Co2TlSe2 in I4/mmm, (101) surface, 7.3 Å film; HSE; theoretical electronic band gap 0.00 eV
Ru3RhPt2 in P3m1, (11-20) surface, 6.8 Å film; HSE03; DOS within ~0.2 eV of E$_F$ 0.965 states/eV per atom
Ta$_5$Nb$_3$Mn$_4$In$_4$ in I4mm; MACE-MPA-0 (machine-learned potential); modulus of rigidity (Hill average) 35.27 GPa; isotropic Young's modulus in the Voigt–Reuss–Hill (VRH) scheme 96.50 GPa; maximum zone-centre vibrational frequency of the computational cell 231.5 1/cm; Nb$_2$MnIn–Ta$_2$MnIn mixing energy (P4/mmm endmembers as reference) -0.171 meV per atom; Poisson's ratio (Voigt–Reuss–Hill average) 0.368; polycrystalline P-wave velocity 3.859 km s⁻¹
strontium hafnate (SrHfO$_3$) in Cmcm, rhenium dopant on a strontium site (8-fold site), 1-in-8 replacement; HSE; theoretical maximum bandgap in the neighbourhood of the Fermi energy 1.893 eV; theoretical gap between the highest occupied and lowest unoccupied levels 1.886 eV; net spin magnetic moment per cell 3 Bohr magnetons; largest atomic spin magnetic moment 1.690 Bohr magnetons; vs expt.: undoped SrHfO3 (cubic perovskite, Pm-3m): band gap = 6.1 eV
(110) BaSr$_2$CrF$_8$ surface in P$\bar{1}$, t$_{film}$ = 10.6 Å; HISS; largest atomic spin magnetic moment 3.310 Bohr magnetons
Cd$_2$ZnS$_3$ in P6$_3$mc; Stillinger-Weber (force field); volume per atom 23.0 Å^3/atom
ordered Ta$_{0.5}$Nb$_{0.5}$N in Imm2; GGA-PBEsol; shear sound speed (polycrystalline) 4.700 km s⁻¹; θ$_D$ from elastic constants 702.2 K
(100) ScAsTe surface in P4/nmm, t$_{film}$ = 9.7 Å; v2-sregTM; E$_{vac}$ − E$_F$ 4.74 eV
Y$_4$InS$_2$ in P2$_1$/m, neutral yttrium interstitial, 28 atoms/cell; HISS; DOS within ~0.4 eV of E$_F$ 0.464 states/eV per atom
AuAg2In in I4/mmm; r²SCAN; cell parameter a 4.111 Å; c 8.687 Å
Ta$_8$Pt in I4/mmm; GGA-PBEsol; incompressibility 222 GPa
(100) CaIrB surface in C2/m, t$_{film}$ = 10.5 Å; HSE; DOS within ~0.2 eV of E$_F$ 0.241 states/eV per atom
Ta$_3$Pd in Pm$\bar{3}$n; GGA-PBEsol; DOS within ~0.4 eV of E$_F$ 1.000 states/eV per atom
(110) WCr surface in Pm$\bar{3}$m, t$_{film}$ = 4.2 Å; r²SCAN; E$_{vac}$ − E$_F$ 4.69 eV
(100) SrIr$_2$Si$_2$ surface in I4/mmm, t$_{film}$ = 12.3 Å; r²SCAN; DOS within ~0.2 eV of E$_F$ 0.463 states/eV per atom
(100) Nb$_6$MoCr surface in I4/mmm, t$_{film}$ = 6.8 Å; GGA-PBEsol; magnetization M 0.10 μ_B/atom
(11$\bar{2}$0) Au$_3$AgZn$_4$ surface in R$\bar{3}$m, t$_{film}$ = 11.0 Å; r²SCAN; E$_{vac}$ − E$_F$ 4.68 eV
MgZnSiGeO$_6$ in Cm; rSCAN (remark: doubtful: it includes the strain energy of another functional's geometry); formation energy -2.25 eV/atom
Zr$_2$NiGe$_2$ in C2/m, iron dopant on a nickel site, 1-in-6 replacement; optB86b-vdW (remark: doubtful: it includes the strain energy of another functional's geometry); energy of substitution 0.59 eV
In$_3$GaAlSb$_5$ in Imm2; r²SCAN; CBM effective mass 0.03 m_0
LaCuNiGe2 in Cmme, Si substituting for Ge (5-fold site), 1 in 12; GGA-PBEsol; DOS within ~0.4 eV of E$_F$ 0.448 states/eV per atom
beta-SeO2 in Pmc21, Nb substituting for Se (site 1 of 2), 1 in 8; rVV10; net spin magnetic moment per cell 1 Bohr magnetons; largest atomic spin magnetic moment 0.400 Bohr magnetons
D019 WCo$_3$, strontium dopant on a tungsten site, 1-in-6 replacement; GGA-PBEsol; DOS within ~0.4 eV of E$_F$ 1.063 states/eV per atom; net spin magnetic moment per cell 0.001 Bohr magnetons; largest atomic spin magnetic moment 0.000 Bohr magnetons; spin polarisation in the vicinity of the Fermi level -0.36 %
Sr$_4$PdZn$_3$ in Pmm2, neutral strontium monovacancy (next to 4 Pd, 6 Sr and 3 Zn), 32-atom supercell, referenced to the pure elements; TM (remark: doubtful: it includes the strain energy of another functional's geometry); formation energy 2.18 eV
(010) Y$_2$Al surface in Pnma, t$_{film}$ = 10.1 Å; r2SCAN+rVV10 (remark: doubtful: it includes the strain energy of another functional's geometry); E$_{surf}$ 1.31 J/m2
YGaAl$_2$ in P4/mmm, neutral yttrium interstitial, 32 atoms/cell; rev-vdW-DF2; DOS within ~0.4 eV of E$_F$ 0.430 states/eV per atom
Al$_2$Nb$_2$C$_3$ in C2/m; r²SCAN; θ$_D$ from elastic constants 565.7 K
SnSeTe in Pnma, bismuth dopant on a tin site, 1-in-8 replacement; BEEF-vdW; DOS within ~0.4 eV of E$_F$ 0.289 states/eV per atom
Mg$_2$IrZn$_2$ in C2/c, gold dopant on a zinc site, 1-in-12 replacement; DFT-LDA (remark: doubtful: it includes the strain energy of another functional's geometry); energy of substitution -0.27 eV
CaO$_4$Cl$_2$, neutral chlorine monovacancy in a sheet, 28 atoms/cell; r²SCAN (remark: doubtful); ionization potential (IP) 4.36 eV
(100) MgLaRhGe$_2$ surface in I$\bar{4}$m2, t$_{film}$ = 8.3 Å; PET-OMat-S (machine-learned potential); E$_{surf}$ 1.05 J/m2
Hf$_3$Nb$_4$C$_2$N$_5$ in Cm; GGA-PBEsol; DOS within ~0.4 eV of E$_F$ 0.339 states/eV per atom